First-principles data

Within HSE06 ΔSCF on r2SCAN geometries, a vacant O site neighboring Li at the Ga position in monoclinic Ga2O3 (charge -2, on the O site with 3 Ga at 1.84 to 1.94 Å and the Ga site with 6 O at 1.94 to 2.07 Å, atom: Ga with 3 O at 1.90 to 1.95 Å and 1 Ga at 2.46 Å, 1.6 Å from the defect) (remark: such values missed their lab check, which had only other elements) is found to have a gallium 2p core-electron binding energy minus its value at the same site in the defect-free lattice of -1.01 eV and a ΔE_B(Ga 2p) relative to the perfect-crystal Ga site average of -0.96 eV.